Relaxed structures from a DFT study of Hf on Si's site next to Hf on Si's site in Si3N4 (P63/m)

They can include metastable forms, forms that only their symmetry keeps from distorting, and reference structures, such as a clean host or a free molecule. Many lattices were held, and may come from another functional. Learned potentials proposed many of the starting structures, and made any amorphous part.

A supercell with the defect (2 Hf, 96 N and 70 Si atoms, charge -1, net moment 1 μB), relaxed in HSE06:
168
Lattice="0 -13.173 0 11.4082 -6.5865 0 -3.8027 6.5865 11.6245" pbc="T T T"
N 8.654 -15.414 0.714
Si 5.44 -14.67 0.709
Si 10.006 -14.343 0.701
N 5.243 -12.948 0.726
N 8.978 -11.225 0.702
Si 7.401 -10.514 0.716
N -0.016 -8.769 0.722
N 4.825 -8.718 0.746
Si 1.589 -8.139 0.749
Si 9.208 -8.115 0.733
N 9.011 -6.388 0.746
N 5.162 -4.628 0.712
Si 3.587 -3.869 0.728
N 3.858 -2.162 0.734
N 1.384 -11.059 0.814
Si -0.232 -10.478 0.754
N 7.614 -8.805 0.755
Si 6.258 -7.75 0.753
N 1.466 -6.418 0.754
Si 2.481 -14.261 0.881
N 1.168 -2.11 1.083
Si 7.813 -15.872 2.143
N 9.99 -13.371 2.126
N 10.377 -17.588 2.201
N 6.246 -15.137 2.162
Si 5.184 -12.007 2.178
Si 2.225 -11.606 2.238
Si 9.824 -11.644 2.154
N 6.588 -10.992 2.172
N 3.822 -10.947 2.183
Si 4.022 -9.24 2.187
N 2.43 -8.563 2.2
N 10.027 -8.567 2.214
N 6.206 -6.789 2.193
Si 1.393 -5.431 2.181
Si 8.976 -5.439 2.189
Si 5.996 -5.069 2.175
N 0.01 -4.386 2.204
N 2.797 -4.413 2.179
N 7.588 -4.405 2.167
N 2.469 -13.303 2.334
Si 0.221 -2.66 2.325
N 8.628 -15.36 3.563
Si 5.38 -14.691 3.601
Si 10.017 -14.323 3.567
N 5.227 -12.964 3.622
N 8.98 -11.185 3.6
Si 7.395 -10.492 3.62
N -0.009 -8.775 3.617
N 4.822 -8.746 3.637
Si 1.586 -8.105 3.639
Si 6.227 -7.734 3.643
N 1.41 -6.379 3.634
N 9.011 -6.382 3.644
N 5.165 -4.614 3.627
Si 3.581 -3.904 3.634
N 3.789 -2.19 3.634
N 1.373 -11.169 3.683
Si -0.219 -10.491 3.651
N 7.599 -8.777 3.652
Si 9.192 -8.107 3.652
Si 2.413 -1.136 3.71
N 1.013 -2.158 3.771
N -1.428 -6.775 4.98
N 7.596 -4.394 5.046
Si 7.799 -2.677 4.991
N 6.207 -1.988 5.04
Si 5.183 -12.02 5.072
Si 2.21 -11.643 5.121
N 3.803 -10.975 5.08
N 6.58 -10.993 5.07
Si 4.012 -9.262 5.076
N 2.428 -8.552 5.087
N 6.187 -6.783 5.087
Si 1.371 -5.43 5.085
Si 8.982 -5.431 5.091
Si -1.603 -5.055 5.057
Si 6.006 -5.061 5.075
N -0.008 -4.389 5.114
N 2.776 -4.418 5.083
N -1.389 -1.97 5.11
N -1.021 2.174 5.101
Si 0.193 -2.672 5.169
N 2.403 -0.189 5.153
N 8.611 -15.344 6.39
Si -1.407 -7.712 6.437
N 5.214 -12.978 6.515
N 8.976 -11.098 6.482
Si 7.377 -10.474 6.52
N -0.01 -8.767 6.528
N 4.845 -8.787 6.514
N 7.588 -8.764 6.548
Si 1.59 -8.1 6.537
Si 6.217 -7.733 6.531
N 1.417 -6.376 6.534
N 9.012 -6.389 6.537
N 5.165 -4.635 6.531
Si 3.581 -3.935 6.538
N 3.785 -2.22 6.518
Si 5.371 -1.535 6.497
N 1.379 -11.19 6.573
Si -0.214 -10.487 6.554
Si 9.183 -8.112 6.551
N 1.013 -2.153 6.594
Si 2.429 -1.164 6.569
N -1.364 -6.629 7.711
Si 7.782 -2.685 7.818
Si -1.584 -4.982 7.92
N 7.6 -4.416 7.923
N 6.186 -2.005 7.932
Si 5.194 -12.039 7.976
N 3.808 -10.999 7.974
N 6.602 -11.019 7.981
Si 4.044 -9.294 7.959
N 2.507 -8.512 7.959
N 6.183 -6.81 7.992
Si 1.347 -5.432 7.984
Si 6.013 -5.082 7.979
N 2.776 -4.443 7.996
N 0.017 -4.341 8.015
Si 0.22 -2.64 8.034
N -1.385 -1.994 7.997
N 2.444 -0.225 8.008
Si -2.419 1.145 7.988
Si 2.224 1.484 8.003
N -1.002 2.139 7.995
N -2.753 4.467 9.083
Si 7.41 -10.537 9.448
N 0.249 -8.958 9.437
N 4.853 -8.839 9.413
N 7.611 -8.815 9.445
Si 1.709 -8.14 9.437
Si 6.22 -7.787 9.423
N 1.292 -6.416 9.449
N 5.173 -4.642 9.428
Si 3.598 -3.927 9.435
N 3.809 -2.219 9.43
Si -2.211 -1.553 9.447
Si 5.408 -1.537 9.429
N -2.341 0.164 9.425
N 5.223 0.195 9.425
Si -0.168 2.594 9.445
Hf -1.191 -7.589 9.507
N -2.397 -4.639 9.456
N 1.02 -2.113 9.47
Si 2.459 -1.156 9.465
N 1.376 1.816 9.465
Si 5.199 -12.053 10.898
N 3.815 -11.006 10.89
N 6.607 -11.029 10.911
Si 4.06 -9.301 10.881
N 2.532 -8.505 10.903
N 6.096 -6.867 10.866
Si 1.359 -5.416 10.904
Si 5.987 -5.143 10.876
N 7.587 -4.637 10.884
N 2.788 -4.431 10.882
N 0.035 -4.314 10.906
Si 0.233 -2.617 10.916
N -1.381 -1.985 10.91
N 6.19 -1.916 10.897
N 2.458 -0.231 10.929
Si -2.407 1.057 10.902
Si 2.231 1.479 10.913
N -1.084 2.222 10.902
Hf -3.311 3.902 10.897
Si -1.573 -4.929 10.998
N -1.356 -6.569 11.238
